Computed values

At the hybrid DFT (HSE06) level, AlSm3GeS7 (P6_3, No. 173) shows an E_f of -1.7 eV/atom.